- Pd$_2$CoNi$_3$Sn$_8$ in P1: MACE-MPA-0 (machine-learned potential) transverse sound velocity v$_t$ of the polycrystalline aggregate 2.194 km s⁻¹, Θ$_D$ (elastic) 272.9 K
- BaPtBi3 in Pmn21: r2SCAN meta-GGA volume per atom 31.4 Å³/atom